DFT results

We ran vdW-DF-C09 on the (010) face of YWN$_3$ [Ama2] (14.5 Å thin film) and found that its ionization potential (IP) is 4.7 eV.
When the (11-20) surface of Mg2Pb2SnS5 [R3m] (5.9 Å film) is calculated with DFT (r2SCAN), the ionization potential (IP) is 4.7 eV.